First-principles data

GAM run on orthorhombic Mo2Ru (space group Cmme, No. 67), fixed Mo2Ag cell finished: mean density of states in a window of roughly ±0.2 eV centred on EF = 1.341 states/eV per atom